DFT results

## NaLiS3 (Cmc21)
DFT (PBE) results
remark: doubtful: it includes the strain energy of another functional's geometry
energy of mixing from Na2S3 and Li2S3 in the Cmc21 structure: -12.61 meV/atom